Calculated properties

Crystal & Space group & System & Method & Remark & Result & expt. \\
\hline
cubic Ba3MoO6 & Fm-3m, #225 & - & DD-r2SCANH with spin-orbit coupling & - & computed VBM–CBM gap 4.20 eV & - \\
orthorhombic LiH2PO3 & Pna2_1, #33 & - & r2SCAN & - & E_form -1.77 eV/atom & - \\
monoclinic Li11ZrAs5 & Cm, #8 & - & DD-r2SCANH with spin-orbit coupling & - & offset of the lowest direct gap above the band gap computed with DD-r²SCANH 0.32 eV & - \\
ScMn6Si6 & P6/mmm & j: 0.95, double counting: fixed, bands: r2scan, kelvin: 600 & r2SCAN+DMFT at 600 K with J = 0.95 eV and a fixed double counting & - & relative change in ρ at one-tenth of the assumed scattering rate 7 %; κel (DMFT, PM phase, T = 600 K) 9.4 W/(m K) & - \\
orthorhombic In3WO7 & Cmcm, #63 & - & HSE06 & - & E_form -1.66 eV/atom & - \\
CdI2-type CoO2 & - & - & r2SCAN+U+rVV10 & - & E_form -0.81 eV/atom & - \\
monoclinic Lu6Te2S & P2_1/c, #14 & - & r2SCAN & - & K0 64 GPa & - \\
Ho3Cu4Sn4 & Immm & - & r2SCAN & 4f levels left out & computed VBM–CBM gap 0.00 eV & - \\
zinc-blende MgSe & - & - & r2SCAN & - & crystallographic density Dx 3.26 g/cm^3; energy above the convex hull of competing phases 5 meV/atom; cohesive energy Ec 3.59 eV/atom & MgSe (phase not stated): cohesive energy = 662 kJ/mol, or 3.43 eV per atom (heats of formation); MgSe (rock salt, Fm-3m): density = 4.2 g/cm³ \\
spinel CoCr2O4 & Fd-3m, #227 & - & r2SCAN+U & without scattering by spins & a-axis lattice thermal conductivity κ_lat at room temperature (r2SCAN+U, phonon BTE) 54.14 W/(m K); κ_lat,b (300 K, BTE, r²SCAN+U) 54.14 W/(m K); phonon thermal conductivity in the c direction at room temperature from the BTE with r2SCAN+U force constants 54.14 W/(m K); maximum directional κL at room temperature from the r2SCAN+U phonon Boltzmann transport equation 54.14 W/(m K); r2SCAN+U BTE mean phonon thermal conductivity at room temperature neglecting phonon-isotope scattering 54.58 W/(m K) & - \\
orthorhombic HgCdSeS & I2_12_12_1, #24 & - & r2SCAN & - & net spin moment 0.00 μB per atom & - \\
löllingite (FeAs2) & - & (010) surface plane, nonmagnetic calculation & r2SCAN & - & VBM depth below vacuum 5.15 eV & - \\
tetragonal VFe4Co & P4/mmm, #123 & (210) surface plane & r2SCAN & - & γ_surf 2.80 J m-2 & - \\
hexagonal GdCdSn & P-62m, #189 & - & r2SCAN, with independent particles & - & film k at 365 nm 3.12; n (film, λ = 365 nm) 2.43 & - \\
Ti3ZnB4 & Pmmm & - & r2SCAN & - & electron velocity at the Fermi level 4.16 10⁵ m/s; a-axis plasma energy ħω_p 3.02 eV; ωp (E ∥ b) 3.28 eV; plasma frequency for light polarized along c 2.10 eV & - \\
wurtzite-derived Mg2PN3 & - & temperature: 300 & PBEsol & - & phonon thermal conductivity κph in the best heat-conducting direction at room temperature (Boltzmann transport, PBEsol functional) 29.59 W/(m K); average κL at room temperature without isotope scattering (PBEsol, phonon BTE) 26.12 W/(m K); relative contribution of four-phonon processes to the scattering of heat-carrying modes at room temperature, from the Boltzmann transport equation with the PBEsol functional 5.9 %; Λ50 (PBEsol phonon BTE, 300 K) 87.4 nm; a-axis lattice thermal conductivity at room temperature (BTE, PBEsol) 20.81 W/(m K); PBEsol phonon thermal conductivity in the b direction at room temperature from Boltzmann transport theory 26.15 W/(m K) & - \\